Calculated properties

| crystal | symmetry | system | functional | remark | result |
|---|---|---|---|---|---|
| parallel bilayer of PtS2 on H-MoTe2 in AbA AbC stacking | - | sites lettered from the bottom, anions in capitals, strained to a common lattice | optB86b-vdW | not checked against measurements; sensitive to the choice of valence shells | energy relative to AbA BcA stacking 113.16 meV per unit cell; interlayer spacing between the facing atomic planes 3.881 Å |
| C | Fd-3m | interstitial Mg, neutral | PBEsol (partly with r2SCAN force constants) + T-matrix | not checked against measurements; from a small supercell, whose images affect the defect strongly | resonant phonon-scattering frequency 7.6 THz |
| gas-phase dissociative electron attachment e⁻ + AlMe2(SiH3) → AlMe2⁻ + SiH3 | - | - | B2GP-PLYP-D3(BJ)//ωB97X-D3(BJ) | not checked against measurements | thermochemical threshold energy at 0 K 2.16 eV |
| the aqueous cleavage of the Si-F bond of Si(OSiH3)3-F (a cluster model of fluorinated SiO2) by water (helped by H3PO4) | - | 3 further explicit waters, etchant at 1 mol/L, associative path | LC-ωPBE-D3(BJ)/SMD//B3LYP-D4 | this method missed its lab check; in ωB97M-V/SMD it lies below a neighboring minimum, so is no barrier from that side | Gibbs energy of the second transition state relative to the separated reactants (H transfer, 25 °C) 50.0 kJ/mol |
| bare tungsten(110) | - | reaction WOCl4 → WOCl* + Cl* + Cl* + Cl* (in which further bonds part too), 1.13 nm² cell, gas at 10 Pa | transition-state theory on r2SCAN+rVV10 | this method missed its lab check on sticking probabilities; an upper limit; no saddle was found | log10 of the reaction probability per collision (250 °C) 0.0 |
| wet-etch reaction in which HF in water breaks the Si-Si bond of silicon modeled as a Si(SiH$_3$)F$_2$-SiH$_3$ cluster | - | 4 further explicit waters, etchant at 1 mol/L, associative path | LC-ωPBE-D3(BJ)/SMD//B3LYP-D4 | this method missed its lab check | Gibbs energy of the reactant complex relative to the separated reactants (25 °C) 27.2 kJ/mol; Gibbs energy of the first transition state relative to the separated reactants (Si-F forms and H transfer, 25 °C) 28.5 kJ/mol; Gibbs energy of the intermediate relative to the separated reactants (adduct, 25 °C) 17.3 kJ/mol; Gibbs energy of the second transition state relative to the separated reactants (Si-Si breaks and 2 H transfers, 25 °C) 83.0 kJ/mol; Gibbs energy of the product complex relative to the separated reactants (25 °C) -91.7 kJ/mol |
| bare a-Al$_2$O$_3$ surface | - | surface O atom (bonded to 2 Al; 3.7 Å below the adsorbate-free surface's top heavy atom) beside reacted H2O (split into OH (on Al) and H (on O)), coverage 0.90 per nm² | r2SCAN on r2SCAN+rVV10 geometries | one small patch, and a learned potential made the glass; other products may be lower | Bader charge of O (ground state) -1.63 e; Bader charge of O (with the core hole, counting its charge) -0.90 e |
| Zr$_5$Sb$_3$P | #193 | r2SCAN structure | LAK + Boltzmann transport with a constant mean free path | the same calculation in r2SCAN missed its lab check | apparent carrier density from the size of the mean Hall coefficient at 295 K 1.23 ×10²² cm⁻³; Hall mobility at 295 K per nm of mean free path 2.55 cm²/(V s) |
| quartz (silicon dioxide) | #154 | pair made of a Ga substitutional on Si and a C substitutional on O, charge -1, spin 1, about C1 symmetry, nucleus: Si with 3 O at 1.62 to 1.63 Å and 1 C at 1.77 Å, 1.77 Å from the atom with the most spin | HSE06 | the isotropic part lacks core polarization | isotropic ²⁹Si hyperfine coupling a 20.8 MHz; axial ²⁹Si hyperfine coupling b (A∥ = a + 2b) 2.11 MHz |
| cubic boron monoarsenide | #216 | Ge substitutional on As, charge -1, no free-carrier scattering, 1e20 defects/cm³ | PBEsol (partly with r2SCAN force constants) + T-matrix and Boltzmann transport | the same calculation in r2SCAN missed its lab check on dopants that give free carriers; the change in the bonds probably reaches beyond the atoms calculated | lattice thermal conductivity at 300 K (with only the defect's mass change) 1210 W/(m K); lattice thermal conductivity at 300 K (with only the defect's force-constant change) 694 W/(m K) |
| reaction Co(CH3CH(CH2)CH3)(tmeda)Cl* → Co(tmeda)Cl* + CH3CH(CH2)CH3* on Al/Co-terminated CoAl(110) | - | tmeda: tetramethylethylenediamine | harmonic transition-state theory on r2SCAN+rVV10//rev-vdW-DF2 | the same calculation in rev-vdW-DF2 missed its lab check on barriers; a bond is so stretched that an adsorbate may be little more than its pieces; the energy of spin polarization is rev-vdW-DF2's; may be too high, as its change with spin is borrowed; the barrier may be far too high, as the path may not begin at the reactant's lowest pose; the slab's lower magnetic state isn't used | log10 of the forward rate constant in s⁻¹ (200 °C) 5.0; log10 of the forward rate constant in s⁻¹ (300 °C) 6.4; log10 of the forward rate constant in s⁻¹ (400 °C) 7.3 |
| pseudomorphic Os on Ag(110) | - | - | PBEsol | the same calculation in r2SCAN+rVV10 missed its lab check on wetting; two layers have merged into one denser, buckled layer | energy per atom to add monolayer 3 from the unstrained bulk metal 0.82 eV |